First-principles data

Q: What does r²SCAN on HSE06 geometries give for the Al–N complex (Al_{Hf}–N_{O}) in m-hafnium oxide (charge +3, spin 1/2, on the O site with 3 Hf at a mean 2.08 Å, about C1 symmetry, nucleus: Al with 4 O at 1.81 to 1.89 Å and 1 N at 1.92 Å, part of the defect, 1.92 Å from the atom with the most spin)?
A: The ²⁷Al nuclear quadrupole coupling constant (NQCC) is 10.9 MHz and the net spin within the atom's Voronoi cell is 0.010 electrons.

Task: estimate the HSE result for an aluminum–oxygen divacancy (Va_{Al}–Va_{O}) in θ-alumina (C2/m) (charge 0, spin 1/2, on the Al site with 4 O at a mean 1.77 Å and the O site with 3 Al at a mean 1.83 Å, about Cs symmetry, nucleus: Al with 4 O at 1.75 to 1.81 Å, 3.13 Å from the atom with the most spin, mean of 2 alike).
Answer: ²⁷Al nuclear quadrupole coupling constant (NQCC) 5.82 MHz, ηQ 0.47 and net spin within the atom's Voronoi cell -0.001 electrons

Q: What does DD-PBE0 on HSE06 geometries give for Cl on N's site in wurtzite AlN (P63mc) (charge -1, spin 1/2, about Cs symmetry, nucleus: Al with 4 N at 1.92 to 2.03 Å, 2.69 Å from the atom with the most spin) (remark: the sign means little, as η is near 1)?
A: The ²⁷Al nuclear quadrupole coupling constant (NQCC) is -2.07 MHz.

Q: What does HSE give for the Al–Al complex (Al_{Si}–Al_{Si}) in quartz (silica) (P3221) (charge -1, spin 1/2, about C1 symmetry, nucleus: Al with 4 O at 1.70 to 1.82 Å, part of the defect, 1.82 Å from the atom with the most spin)?
A: The ²⁷Al nuclear quadrupole coupling constant (NQCC) is 11.1 MHz, the ηQ is 0.29, the net spin within the atom's Voronoi cell is -0.006 electrons, the local s-channel spin population (PAW-sphere projection) is -0.003 electrons, the atomic p spin population ρp (PAW sphere) is -0.006 electrons and the d-projected spin magnetization within the atom's PAW sphere is -0.001 electrons.

Q: What does PBEsol on HSE06 geometries give for Al on Si's site next to interstitial H in Si2N2O (Cmc21) (charge -1, spin 1/2, about C1 symmetry, nucleus: Al with 1 O at 1.71 Å and 3 N at 1.83 to 1.84 Å, part of the defect, 3.29 Å from the atom with the most spin) (remark: this charge is never the stable one)?
A: The ²⁷Al nuclear quadrupole coupling constant (NQCC) is 2.58 MHz and the net spin within the atom's Voronoi cell is 0.000 electrons.